the reaction MoHCp2* → MoCp2* + H* on Mo/N-terminated β-Mo2N(001) / harmonic transition-state theory on RPBE//rev-vdW-DF2 / log10 of the forward rate constant in s⁻¹ (200 °C): 9.7 / log10 of the forward rate constant in s⁻¹ (300 °C): 10.2 / log10 of the forward rate constant in s⁻¹ (400 °C): 10.6 / log10 of the backward rate constant in s⁻¹ (300 °C, per site at unit coverages): 8.3
nitrogen vacancy (V_N) in the vicinity of the Al2O3/Al0.25Ga0.75N(0001) interface, 1.5 Å into the Al0.25Ga0.75N from interface 1, the Ga face, (0001), of Al0.25Ga0.75N against Al2O3, at a site bonded to 1 Al + 3 Ga / TASK (remark: one site in one model; a metastable level in HSE06; the same calculation in HSE06 missed its lab check) / transition level above valence band of Al0.25Ga0.75N (0/-1): 2.98 eV
an adlayer of SiH on Si-terminated PtSi(011) (axes b < a < c), 1.58 nm² cell / rev-vdW-DF2 (remark: not checked against measurements) / mean formation energy per adsorbate (0.6 per nm², against SiH4(g) and H2(g)): -0.28 eV / mean formation energy per adsorbate (2.5 per nm², against SiH4(g) and H2(g)): -0.47 eV / mean formation energy per adsorbate (5.1 per nm², against SiH4(g) and H2(g)): -0.44 eV / mean formation energy per adsorbate (7.6 per nm², against SiH4(g) and H2(g)): -0.46 eV / mean formation energy per adsorbate (10.1 per nm², against SiH4(g) and H2(g)): -0.45 eV / mean formation energy per adsorbate (11.4 per nm², against SiH4(g) and H2(g)): -0.37 eV
Ti2N in P42/mnm, tetragonal, F trapped at a vacancy of Ti, F next to 5 Ti and 2 N, including the vacancy's formation, F taken from HF with release of H2, removed Ti referred to the pure element / RPBE on rescaled r2SCAN geometries (remark: not checked against measurements) / solution energy (without zero-point energy): 2.76 eV / solution energy (with zero-point energy from r2SCAN): 2.71 eV
aqueous cleavage of the Sn-O bond of Sn(CH3)(OH)2-OSn(OH)2CH3 (a cluster model of a tin-oxo resist) by HF with H3O⁺, 3 further explicit waters, etchant at 1 mol/L, its parts already together, a path on which the metal first binds the new group / ωB97M-V/C-PCM//B3LYP-D4 (remark: this method missed its lab check; the change with temperature is unreliable; the metal has fewer neighbors than in many solids, so may react far more easily than its film; the metal may hold too few waters; ωB97M-V's barriers on metals are below measured ones; forms with a further bridge, which can be much lower, were left out) / log10 of the Eyring rate per bond in s⁻¹ (80 °C, 1 mol/L of preassociated etchant): 5.0
amorphous Ga-Zn oxide (Ga:Zn = 1:1), O atom (bonded to 2 Ga and 1 Zn; 3.30 Å from the defect) at interstitial H (charge -1; as a hydroxyl; nearest metals Ga at 2.2 Å, Ga at 2.4 Å, Zn at 2.4 Å, Zn at 2.6 Å and Zn at 2.7 Å) / LAK on r2SCAN geometries (remark: such values missed their lab check; a learned potential made the glass; metals trap two of the electrons, and in HSE06 such forms are almost never as stable as charge +1; includes a lasting rearrangement of the glass) / quadrupole coupling C_Q of ¹⁷O: -4.83 MHz
La_i in amorphous Al2SiO5, charge +1, Fermi level at mid-gap, mean over cells' lowest sites / DD-PBE0 on r2SCAN geometries (remark: not checked against measurements; a learned potential made the glass) / solution energy (against a free La atom): -6.09 eV
single Mo adatom on fcc Co(111) / RPBE (remark: the same calculation in r2SCAN+rVV10 missed its lab check on metal adatoms) / adsorption energy from the free atom (negative if bound): -3.524 eV
Cu(110) surface vacancy (fcc), ideal cut / DFT-r2SCAN (remark: not checked against measurements) / Vineyard attempt frequency (across [-110]): 24 THz / magnitude of the saddle's imaginary frequency (across [-110]): 1.5 THz
amorphous SiO2 with 4.1 OH/nm², bis(ethylcyclopentadienyl)ruthenium adsorbed on a full inhibitor layer of 1,2,4-triazole (bound by triazole + OH* → C2H2N3* + H2O; 3.4 per nm²), less one molecule per cell,, 1.45 nm² cell / optB88-vdW//r2SCAN+rVV10 (remark: not checked against measurements; one patch of a glass that a learned potential made; the slab has a lower form) / molecular adsorption energy (negative if bound): -1.18 eV
(100) surface of Si0.5Ge0.5 in the 2×1 reconstruction with one H at each end of every dimer, etch step (*Si)2(*SiH)Ge(OH) + H2O(g) + H2O(g) → (*Si)(*SiH)Ge(OH)2 + *SiH + H2O(g) (H2O breaking the Ge-Si back bond, with a second H2O as the proton's relay), at the Ge that starts bonded to O at 1.81, Si at 2.40, Si at 2.41 and Si at 2.46 Å, whose 2.41 Å bond breaks, 1.22 nm² cell / r2SCAN+rVV10 (remark: one random arrangement of the alloy) / Ge-O distance at the transition state (a bond that the reaction forms): 1.86 Å / O-H distance at the transition state (a bond that the reaction forms): 1.05 Å / Si-H distance at the transition state (a bond that the reaction forms): 1.79 Å / O-H distance at the transition state (a bond that the reaction breaks, shorter of two): 1.24 Å / O-H distance at the transition state (a bond that the reaction breaks, longer of two): 1.42 Å / Ge-Si distance at the transition state (a bond that the reaction breaks): 3.33 Å
a-InZnO (In:Zn = 1:2), O atom (bonded to 3 In and 1 Zn; to 2 In and 1 Zn without the defect; 2.76 Å from the defect) at an O vacancy holding one H (charge +1; as H on metal; the missing O was bonded to 2 In and 2 Zn; nearest metals Zn at 2.0 Å, Zn at 2.1 Å, In at 2.1 Å, In at 2.4 Å and Zn at 3.4 Å) / DFT-r2SCAN (remark: not checked against measurements; a learned potential made the glass; without the cell's charged background, about 0.2 eV higher per unit of positive charge; with the core hole its sign may differ) / initial-state O 1s binding-energy shift (relative to its element's mean in the defect-free film): 0.37 eV / initial-state O 1s binding-energy shift (relative to the same atom without the defect): 0.59 eV
free pair of neutral phosphorus and arsenic atoms, lowest electronic state found, relative to the separate atoms / scalar-relativistic Hartree-Fock (remark: not checked against measurements) / interaction energy (0.2 Å apart): 9365.1 eV / interaction energy (0.25 Å apart): 5838.7 eV / interaction energy (0.3 Å apart): 3782.4 eV / interaction energy (0.35 Å apart): 2558.9 eV / interaction energy (0.4 Å apart): 1807.6 eV / interaction energy (0.45 Å apart): 1327.4 eV
Zn/Ta co-substituted GaN in the layered hexagonal phase, kept flat, with cation-site fractions of 8.33% and 4.17%, respectively, stress-free, one quasi-random Ga42Zn4Ta2N48 cell / HSE06 on r2SCAN+rVV10 geometries (remark: not checked against measurements) / highest filled level relative to the wurtzite phase's (aligned at the anions): 0.37 eV / lowest empty level relative to the wurtzite phase's (aligned at the anions): -0.01 eV
bare Mo(110) surface, bis(ethylcyclopentadienyl)ruthenium adsorbed on a full inhibitor layer of 3-hexyne (bound by hexyne → C6H9* + ½ H2; 3.3 per nm²), less one molecule per cell,, 1.54 nm² cell, gas at 10 Pa / transition-state theory on r2SCAN+rVV10 (remark: not checked against measurements; with estimated vibrations) / log10 of the equilibrium fractional coverage by the intact molecule, ignoring reactions (250 °C): -8.2
amorphous phase of In-Ga-Zn-O with 1:1:2 cation stoichiometry, O atom (bonded to 1 In and 2 Ga at 1.87 to 2.26 Å), defect-free, quenched sample 1 / DFT-r2SCAN (remark: such values missed their lab check; a learned potential made the glass) / quadrupole coupling C_Q of ¹⁷O: -4.00 MHz / field-gradient asymmetry η: 0.71